Computed values

* amorphous In-Ga-Zn-O (In:Ga:Zn = 2:2:1), O atom (bonded to 3 In at 2.06 to 2.14 Å), non-defective cell, melt-quench realization 1: DFT-r2SCAN (remark: such values missed their lab check; a learned potential made the glass) C_Q (e²qQ/h) of ¹⁷O 5.08 MHz, asymmetry parameter η of the electric field gradient tensor 0.35